Simulation summary

CdCrO2 [P4/mmm] by vdW-DF-C09 (remark: not the ground state) -> average volume per atom 11.9 Å^3/atom
S2Te2TiW [P-6m2], at 1 GPa by LDA -> electronic density of states near the Fermi level (within about 0.2 eV) 0.765 states/eV per atom
Mn4Ni3Pd [Im-3m], +2% biaxial strain in the (111) plane by SevenNet-0 (machine-learned potential) -> average volume per atom 13.7 Å^3/atom
Ba2SrTi3O9 [Cmmm] by MACE-MPA-0 (machine-learned potential) (remark: without LO-TO splitting) -> top zone-centre optical mode 733 1/cm
Li4Nb3Ti [Im-3m], -2% biaxial strain in the (111) plane by MACE-MPA-0 (machine-learned potential) (remark: without LO-TO splitting) -> top zone-centre optical mode 492 1/cm
Ir2LiNaO4 [P2/m], -2.4% biaxial strain in the (010) plane by PBE -> unit-cell edge length a 5.067 Å, lattice constant b 3.267 Å, lattice parameter c 5.453 Å, D_calc 9.431 g/cm^3, mean nearest-neighbour (NN) spacing 2.125 Å, minimum first-shell coordination distance d_min of Ir 2.061 Å
Cu2NiSn [P-6m2], on the lattice of AgCu2Sn by r2SCAN -> electronic density of states near the Fermi level (within about 0.2 eV) 0.646 states/eV per atom, Fermi velocity averaged over the Fermi surface 5.309 10⁵ m/s
GeTe, sheet, -3% biaxial strain in its plane by PET-MAD-S 1.6 (machine-learned potential) (remark: doubtful: it relaxed to a cell whose proportions differ from the given one's by over 8%) -> strain energy 12.01 meV/atom, mean in-plane 2D stress (positive = tensile) -1.410 N/m